Simulation summary

## a-InGaZnO4 (cooling rate 3 K/ps), O atom (bonded to 1 In and 2 Ga; to 2 Ga and 1 Zn without the defect; 2.04 Å from the defect) at an O vacancy (charge +2; the missing O was bonded to 2 Ga and 2 Zn; nearest metals Ga at 2.1 Å, Zn at 2.2 Å, Zn at 2.3 Å, Ga at 2.4 Å and In at 3.4 Å)
LAK on r²SCAN geometries results
remark: such values missed their lab check; a learned potential made the glass; the sign means little, as η is near 1
quadrupole coupling C_Q of ¹⁷O: 3.59 MHz